## ZnGeAsP (space group R3m), T = 300 K
r2SCAN results
remark: metallic, and in good metals electrons carry most of the heat; the lattice part leaves out scattering by electrons, so may be too high
lattice thermal conductivity within one 100 nm grain (a): 11 W/(m K)
lattice thermal conductivity within one 100 nm grain (b): 11 W/(m K)
lattice thermal conductivity within one 100 nm grain (c): 5.6 W/(m K)

## CuSO<sub>4</sub> (space group C2/c), T = 600 K
r2SCAN results
cubic forces at classical thermal displacements percent of harmonic: 19
four phonon percent of heat carrying phonons scattering: 34
tunnelling percent of conductivity: 21

## CuAu-ordered CuInS<sub>2</sub>
r2SCAN with spin–orbit coupling results
remark: The undoped crystal's own electrons and holes change the coefficient by 10 μV/K or more up to 10¹⁹ per cm³ at 600 K and up to 10²⁰ at 900 K, and the second set's often at heavier doping and lower temperature too. Those values, of which some even have their sign reversed, hang on the gap, and on giving electrons and holes the same relaxation time. r2SCAN usually makes a gap too narrow. HSE06 gives these bands a gap of 1.12 eV
undoped Seebeck coefficient with scattering by density of states (300 K): -461 μV/K
undoped Seebeck coefficient with scattering by density of states (600 K): -210 μV/K
undoped Seebeck coefficient with scattering by density of states (900 K): -136 μV/K

## BiNiO(AsO<sub>4</sub>) (space group P-1)
r2SCAN+U results
rms displacement at 298 K (As, a): 0.075 Å
rms displacement at 298 K (As, b): 0.072 Å
rms displacement at 298 K (As, c): 0.067 Å
rms displacement at 298 K (O, a): 0.092 Å
rms displacement at 298 K (O, b): 0.097 Å
rms displacement at 298 K (O, c): 0.091 Å